MEAM (force field) gives hcp Mg (0.5 GPa) a frequency of the lowest Γ-point optical mode (negative values denote imaginary frequencies) of 140.7 cm^-1. hybrid DFT (HSE06) gives MgCdSe2 (space group P3m1) a computed direct band gap of 2.399 eV. PBE0@PBE predicts that wurtzite ZnS has a computed electronic band gap of 4.2 eV. As measured, it has a band gap of 3.91 eV (2H, 2 K, gap at Gamma). DFT (r2SCAN) gives γ-MoC (space group P-6m2) a mean density of states in a window of roughly ±0.2 eV centred on E_F of 0.195 states/eV per atom, an average v_F of 5.830 10⁵ m/s, an intraband plasma frequency ω_p (isotropic average) of 4.160 eV, an ab-plane unscreened plasma frequency of 4.335 eV, a c-axis unscreened plasma energy of 3.785 eV and a ρ_0λ averaged over transport directions of 17.32 10⁻¹⁶ Ω m². DFT-PBE gives Li8SeO3 (space group Pm-3m) a hole effective mass m_h* harmonically averaged over directions of 0.952 mₑ, a G_H of 29.09 GPa, a modulus of elasticity (Hill average) of 74.70 GPa, a highest Γ-point phonon frequency of the simulation cell of 714.7 cm^-1, a ν (Hill average) of 0.284 and a polycrystalline longitudinal elastic wave velocity v_l of 6.365 km s⁻¹. PBEsol+D3 gives rock-salt SrO (space group Fm-3m) (under biaxial strain of -0.5% in the (111) plane) a computed direct band gap of 3.205 eV. As measured, unstrained SrO (NaCl structure, Fm-3m) has a smallest direct gap of 5.79 eV (2 K, at X). DFT-PBE gives infinite-layer CuCaO2 (under biaxial strain of -1% in the (100) plane) a mean density of states in a window of roughly ±0.2 eV centred on E_F of 0.175 states/eV per atom, an average v_F of 6.665 10⁵ m/s, a strain energy of 1.657 meV atom⁻¹ and a mean in-plane normal stress in the tension-positive convention of -2.269 GPa. WC predicts that RhS2 (space group Pa-3) has a computed electronic band gap of 0.0 eV.